DFT results

According to DFT-PBEsol, sphalerite-structure ZnO:(Na,Sc) with 25 at.% Na and 25 at.% Sc relative to all cations (0 GPa, Zn24Na12Sc12O48 quasirandom supercell, single configuration) (remark: not checked against measurements) has an energy relative to the rock salt phase of 166.3 meV per formula unit.